First-principles data

Ba1 Cl8 In2 Th1 (space group Pmmm, no. 47) by r²SCAN+rVV10 -> energy offset between the first and second valence bands 0.24 eV
Ca1 Si1 Sr1 (space group F4̄3m, no. 216) by DFT (r2SCAN) -> energy offset between the first and second valence bands 0.00 eV
Ba2 Bi4 Ca3 (space group P2₁/c, no. 14) by r²SCAN+rVV10 -> energy offset between the first and second valence bands 0.00 eV
C₁₄H₁₀N₂O (space group P1̄, no. 2) by r²SCAN+rVV10 -> energy offset between the first and second valence bands 0.06 eV
Ca6 F2 I1 N3 (space group P3̄m1, no. 164) by DFT (r2SCAN) -> energy offset between the first and second valence bands 0.00 eV
In2 Mg1 Se4 (space group R3̄m, no. 166) by r²SCAN+rVV10 -> energy offset between the first and second valence bands 0.00 eV
Li2 Ra1 Se2 (space group I4/mmm, no. 139) by DFT (r2SCAN) -> energy offset between the first and second valence bands 0.22 eV
Br5 Cd1 K2 Li1 (space group Cmc2₁, no. 36) by r²SCAN+rVV10 -> energy offset between the first and second valence bands 0.00 eV
LaHICl (space group P63mc) by r²SCAN+rVV10 -> energy offset between the first and second valence bands 0.00 eV
Ca3 Fr4 H10 (space group I4/mmm, no. 139) by DFT (r2SCAN) -> energy offset between the first and second valence bands 0.00 eV
H1 Li1 O7 Sr1 Ta2 (space group Ama2, no. 40) by DFT (r2SCAN) -> energy offset between the first and second valence bands 0.01 eV
Sr4As2Te (space group Fd-3m) by r²SCAN+rVV10 -> energy offset between the first and second valence bands 0.00 eV
CsCl-type KBr by r²SCAN+rVV10 -> energy offset between the first and second valence bands 1.08 eV
Al1 Mg1 Rh1 Zr1 (space group F4̄3m, no. 216) by DFT (r2SCAN) -> energy offset between the first and second valence bands 0.00 eV
Ba1 Cu1 La1 S3 (space group Pnma, no. 62) by DFT (r2SCAN) -> energy offset between the first and second valence bands 0.00 eV
Br4 Pd1 Rb1 Tl1 (space group Pmmm, no. 47) by r²SCAN+rVV10 -> energy offset between the first and second valence bands 0.06 eV
Bi1 Fr2 I6 Li1 (space group Fm3̄m, no. 225) by r²SCAN+rVV10 -> energy offset between the first and second valence bands 0.00 eV
C₂₆H₃₂N₄O₈Zn (space group P1̄, no. 2) by r²SCAN+rVV10 -> energy offset between the first and second valence bands 0.90 eV
B3 Be4 Cs1 O9 (space group Pnma, no. 62) by DFT (r2SCAN) -> energy offset between the first and second valence bands 0.00 eV
K2 Li1 Nb1 O4 (space group C2/m, no. 12) by DFT (r2SCAN) -> energy offset between the first and second valence bands 0.00 eV
B2 H8 Li1 Rb1 (space group Cmc2₁, no. 36) by DFT (r2SCAN) -> energy offset between the first and second valence bands 0.00 eV
Al1 Cu1 Ge1 S4 (space group I4̄, no. 82) by DFT (r2SCAN) -> energy offset between the first and second valence bands 0.00 eV
Ca4 Ce1 N4 (space group C2/m, no. 12) by DFT (r2SCAN) -> energy offset between the first and second valence bands 0.09 eV
C8F8 (space group I41/a) by r²SCAN+rVV10 -> energy offset between the first and second valence bands 0.00 eV